- Al2B4N3As3 [Amm2], on the lattice of Ga2B4N3As3: rVV10 hole mass (harmonic mean over directions) 0.429 m_e